First-principles data

Q: What does DFT (r2SCAN) give for an O atom (bonded to 2 In, 1 Ga and 1 Zn; 3.66 Å from the defect) at an O vacancy holding one H (charge -1; as H on metal; the missing O was bonded to 3 In and 1 Zn; nearest metals In at 2.1 Å, In at 2.1 Å, In at 2.4 Å, Zn at 2.4 Å and Zn at 3.0 Å) in InGaZnO4 in the amorphous state (remark: such values missed their lab check; a learned potential made the glass; it may ionize in a larger cell; metals trap two of the electrons, and in HSE06 such forms are almost never as stable as charge +1)?
A: The oxygen-17 quadrupolar coupling C_Q is -3.58 MHz and the η (EFG) is 0.04.

Q: What does r2SCAN with HSE06 band edges give for a K(Mg) center in magnesium aluminum oxide spinel in Fd-3m (remark: a further charge may be stable; this method missed its lab check)?
A: The maximum stable charge state is 0.00 e and the lowest value of q among the stable charge states is -1 e.